Calculated properties

Task: estimate the r2SCAN result for Zr2Pd2InP (space group I-42d) (+0.75% biaxial strain in the (100) plane).
Answer: median optical transition energy E<sub>med</sub> 2.657 eV, E<sub>strained</sub> − E<sub>unstrained</sub> 1.217 meV/atom and average in-plane stress (σ<sub>xx</sub> + σ<sub>yy</sub>)/2 (tensile > 0) 1.318 GPa

Task: estimate the rev-vdW-DF2 result for In<sub>2</sub>HfBr<sub>5</sub>I (space group #107).
Answer: median optical transition energy E<sub>med</sub> 5.004 eV and harmonic mean of the directional hole effective masses 0.849 mₑ

Task: estimate the LDA result for the lead sulfide PbS (space group #63).
Answer: median optical transition energy E<sub>med</sub> 2.912 eV

Q: What does PBEsol give for ZrSeTe (space group #24)?
A: The median optical transition energy E<sub>med</sub> is 3.205 eV.

Q: What does PBEsol give for HfZrSi<sub>2</sub>C<sub>4</sub> (space group #156)?
A: The median optical transition energy E<sub>med</sub> is 2.886 eV.

Task: estimate the PBEsol result for As4GeS8 (space group F-43m) (at 1.5 GPa).
Answer: median optical transition energy E<sub>med</sub> 3.479 eV

Q: What does r2SCAN give for Cu<sub>2</sub>CdSiSe<sub>4</sub> (space group #121) (lattice fixed to that of Cu<sub>2</sub>CdGeSe<sub>4</sub>)?
A: The median optical transition energy E<sub>med</sub> is 4.374 eV.

Task: estimate the PBEsol result for the bismuth selenide Bi<sub>2</sub>Se<sub>3</sub> (space group #114).
Answer: median optical transition energy E<sub>med</sub> 2.454 eV

Task: estimate the r2SCAN result for the strontium aluminum oxide Sr<sub>2</sub>Al<sub>2</sub>O<sub>5</sub> (space group #123).
Answer: median optical transition energy E<sub>med</sub> 11.02 eV

Task: estimate the PBEsol result for B2Al3InN6 (space group P1).
Answer: median optical transition energy E<sub>med</sub> 8.110 eV

Q: What does r2SCAN give for Mg<sub>2</sub>Hg<sub>2</sub>Zn<sub>3</sub>CdS<sub>8</sub> (space group #6)?
A: The median optical transition energy E<sub>med</sub> is 6.348 eV.

Q: What does r2SCAN give for Lu2ScAuO6 (space group P-1) (on the lattice of Lu2ScCuO6)?
A: The median optical transition energy E<sub>med</sub> is 8.178 eV.

Task: estimate the r2SCAN result for Pb<sub>3</sub>ZnSeTe<sub>3</sub> (space group #156).
Answer: median optical transition energy E<sub>med</sub> 3.890 eV

Q: What does rev-vdW-DF2 give for SO<sub>2</sub> (space group #41) (uniaxially strained by -0.8% along [100])?
A: The median optical transition energy E<sub>med</sub> is 8.478 eV, the E<sub>strained</sub> − E<sub>unstrained</sub> is 0.135 meV/atom and the σ (uniaxial, tension positive) is -0.119 GPa.

Q: What does r2SCAN give for BaSiO3 (space group P212121) (+2.4% biaxial strain in the (001) plane)?
A: The median optical transition energy E<sub>med</sub> is 11.80 eV and the average in-plane stress (σ<sub>xx</sub> + σ<sub>yy</sub>)/2 (tensile > 0) is 3.038 GPa.

Q: What does PBEsol give for Ba<sub>2</sub>TiGeO<sub>6</sub> (space group #123)?
A: The median optical transition energy E<sub>med</sub> is 7.484 eV.